Simulation summary

Within GGA-PBE, In$_4$AsN$_3$ (P$\bar{4}$3m, no. 215) is found to have an InN–InAs mixing energy (F$\bar{4}$3m endmembers as reference) of 174.1 meV atom⁻¹.